Calculated properties

HfBaP$_2$ (P4/nmm), on the lattice of BaTiP2 by PBEsol → mean distance to the nearest neighbour 2.544 Å, mean distance from the Hf site to its 5 nearest neighbours 2.446 Å
CuNi$_2$Se$_6$ (C2/m), +2% uniaxial strain along [010], other dimensions held by PBEsol → mean distance to the nearest neighbour 2.395 Å, shortest distance from Cu to its first shell of neighbours 2.456 Å, longest distance from Cu to its first shell of neighbours 2.528 Å
PtZr$_3$Hf$_3$Sb$_2$ (P-62m), +1% biaxial strain in the (11-20) plane, other dimensions held by r²SCAN → mean distance to the nearest neighbour 2.865 Å, shortest distance from Hf to its first shell of neighbours 2.684 Å, longest distance from Hf to its first shell of neighbours 2.687 Å
MgPbS$_2$ (P3m1), on the lattice of PbCdS2 by r²SCAN → mean distance to the nearest neighbour 2.590 Å, mean distance from the Mg site to its 4 nearest neighbours 2.522 Å
Ti$_2$O$_3$ (Ia-3), on the lattice of Mn2O3 by PBEsol → mean distance to the nearest neighbour 1.988 Å, mean distance from the Ti site to its 6 nearest neighbours 2.026 Å
FeCeGe$_2$ (Cmcm), on the lattice of CeFeSi2 by r²SCAN → mean distance to the nearest neighbour 2.461 Å, mean distance from the Ge site to its first shell of neighbours 2.360 Å
Ta$_4$C$_3$ (R-3m), on the lattice of Hf4C3 by r²SCAN → mean distance to the nearest neighbour 2.286 Å, mean distance from the Ta site to its first shell of neighbours 2.307 Å
MoTi$_2$Ge$_2$Si$_4$ (C222), +1.5% biaxial strain in the (100) plane, other dimensions held by r²SCAN → mean distance to the nearest neighbour 2.581 Å, shortest distance from Ge to its first shell of neighbours 2.618 Å, longest distance from Ge to its first shell of neighbours 2.801 Å
In2AlAs3 (I4/mmm), on the lattice of In2GaAs3 by r²SCAN → mean distance to the nearest neighbour 2.715 Å, mean distance from the Al site to its 6 nearest neighbours 2.741 Å
SnPb$_3$Zn$_2$S$_6$ (P3m1), on the lattice of Cd2Pb3SnS6 by PBEsol → mean distance to the nearest neighbour 2.689 Å, mean distance from the Zn site to its 6 nearest neighbours 2.724 Å
In$_2$Ni$_5$Sc (I4/mmm), on the lattice of ScPd5In2 by r²SCAN → mean distance to the nearest neighbour 2.762 Å, mean distance from the Ni site to its 12 nearest neighbours 2.865 Å
SrSiOSe$_2$ (P2$_1$2$_1$2$_1$), on the lattice of SrGeOSe2 by r²SCAN → mean distance to the nearest neighbour 2.090 Å, mean distance from the Si site to its 2 nearest neighbours 1.662 Å
PdBa$_4$ (Fdd2), on the lattice of Ba4Ni by r²SCAN → mean distance to the nearest neighbour 3.124 Å, mean distance from the Pd site to its 6 nearest neighbours 3.143 Å
MnP-type ZrTe (Pnma), +4.5% shear strain between [010] and [001] by r²SCAN → mean distance to the nearest neighbour 2.886 Å, shortest distance from Zr to its first shell of neighbours 2.886 Å, longest distance from Zr to its first shell of neighbours 3.327 Å
Zn$_5$PbS$_5$Se (P3m1), on the lattice of HgZn5S5Se by PBEsol → mean distance to the nearest neighbour 2.339 Å, mean distance from the Pb site to its 4 nearest neighbours 2.738 Å
Y$_3$Ba$_7$C$_2$ (Cmmm), on the lattice of Ba7Y3O2 by PBEsol → mean distance to the nearest neighbour 2.953 Å, mean distance from the C site to its 6 nearest neighbours 2.807 Å
C$_{28}$H$_{16}$N$_2$ (C2/c), +2.4% shear strain between [010] and [001] by r2SCAN+D3(BJ) → mean distance to the nearest neighbour 1.162 Å, shortest distance from C to its first shell of neighbours 1.080 Å, longest distance from C to its first shell of neighbours 1.431 Å
PbSr4O5 (C2/m), on the lattice of BaSr4O5 by r²SCAN → mean distance to the nearest neighbour 2.605 Å, mean distance from the Pb site to its 6 nearest neighbours 2.673 Å
InCuFe2S4 (I-42m), on the lattice of InCuFe2Se4 by PBEsol → mean distance to the nearest neighbour 2.406 Å, mean distance from the S site to its 4 nearest neighbours 2.439 Å
WTiSi2 (Pmn21), -3.6% biaxial strain in the (010) plane, other dimensions held by r²SCAN → mean distance to the nearest neighbour 2.422 Å, shortest distance from W to its first shell of neighbours 2.424 Å, longest distance from W to its first shell of neighbours 2.530 Å
BiAg$_2$PO$_6$ (C2/m), on the lattice of Ag2VPO6 by HSE06 → mean distance to the nearest neighbour 1.823 Å, mean distance from the Bi site to its 2 nearest neighbours 2.013 Å
Sn$_2$ZnMgO$_6$ (R3), on the lattice of ZnCdSn2O6 by r²SCAN → mean distance to the nearest neighbour 2.071 Å, mean distance from the Mg site to its 3 nearest neighbours 2.084 Å
NiCoCl$_6$ (P-31m), +3% uniaxial strain along [0001], other dimensions held by rev-vdW-DF2 → mean distance to the nearest neighbour 2.252 Å, shortest distance from Co to its first shell of neighbours 2.244 Å, longest distance from Co to its first shell of neighbours 2.244 Å
LaAg2Ga2 (I4/mmm), on the lattice of LaAg2Si2 by r²SCAN → mean distance to the nearest neighbour 2.661 Å, mean distance from the Ga site to its 5 nearest neighbours 2.561 Å
GeBr$_3$ (R-3), on the lattice of SiBr3 by HSE06+D3 → mean distance to the nearest neighbour 2.284 Å, mean distance from the Ge site to its 4 nearest neighbours 2.324 Å
PrCuAl3 (I4mm), using the PrAgAl3 cell parameters by PBEsol → mean distance to the nearest neighbour 2.618 Å, mean distance from the Cu site to its 5 nearest neighbours 2.493 Å
InWOCl$_4$ (C2/m), on the lattice of WInOBr4 by r2SCAN+rVV10 → mean distance to the nearest neighbour 2.361 Å, mean distance from the Cl site to its first shell of neighbours 2.370 Å
As$_4$Se$_5$ (P2$_1$/m), on the lattice of As4S5 by HSE06+D3 → mean distance to the nearest neighbour 2.380 Å, mean distance from the Se site to its 2 nearest neighbours 2.385 Å
Au2ClF3 (C2), +1.8% shear strain between [001] and [010] by r2SCAN+D3(BJ) → mean distance to the nearest neighbour 2.105 Å, shortest distance from F to its first shell of neighbours 2.018 Å, longest distance from F to its first shell of neighbours 2.209 Å
NiAl$_3$S$_6$ (R-3), on the lattice of V3NiS6 by r²SCAN → mean distance to the nearest neighbour 2.343 Å, mean distance from the Al site to its 6 nearest neighbours 2.373 Å
ZnCdSe$_2$ (P3m1), on the lattice of CdZnS2 by PBEsol → mean distance to the nearest neighbour 2.396 Å, mean distance from the Se site to its 4 nearest neighbours 2.430 Å
InTlK$_4$Cl$_6$ (C2/m), +1.5% biaxial strain in the (010) plane, other dimensions held by HSE06 → mean distance to the nearest neighbour 3.203 Å, shortest distance from Cl to its first shell of neighbours 3.189 Å, longest distance from Cl to its first shell of neighbours 3.270 Å